A neutral missing La atom (v_La) in LaZrTaN3 (P21/m) (24 atoms per supercell) was studied in HSE06, where its density of states N(E) averaged over approximately EF ± 0.4 eV equals 0.250 states/eV per atom.
A substitutional Ge impurity at the In site (Ge_In) in Mg2AuIn (P4/mmm) (substituted fraction x = 1/8) was studied in N12, where its density of states N(E) averaged over approximately EF ± 0.4 eV equals 0.326 states/eV per atom.
S substituting for Te in AgAuTe (C2/m) (25% S) was studied in vdW-DF3-opt2, where its density of states N(E) averaged over approximately EF ± 0.4 eV equals 0.184 states/eV per atom.
A substitutional Lu impurity at the Nb site (Lu_Nb) in β-niobium subcarbide (substituted fraction x = 1/18) was studied in r2SCAN+SOC, where its density of states N(E) averaged over approximately EF ± 0.4 eV equals 0.514 states/eV per atom.
Within r2SCAN+SOC, a neutral missing P atom (v_P) in Hf3P (Cmcm) (24 atoms per supercell) is found to have a density of states N(E) averaged over approximately EF ± 0.4 eV of 0.657 states/eV per atom.
Within optPBE-vdW, a substitutional Au impurity at the Ag site (Au_Ag) (site 3 of 3) in Ag3Cu (P4/nmm) (substituted fraction x = 1/24) is found to have a density of states N(E) averaged over approximately EF ± 0.4 eV of 0.291 states/eV per atom.
LaPdPb (P31m) was studied in PBEsol, where its density of states N(E) averaged over approximately EF ± 0.4 eV equals 0.426 states/eV per atom.
Within OFR2, a substitutional Ga impurity at the Ti site (Ga_Ti) in L21 TiCu2Al (substituted fraction x = 1/8) is found to have a density of states N(E) averaged over approximately EF ± 0.4 eV of 0.408 states/eV per atom.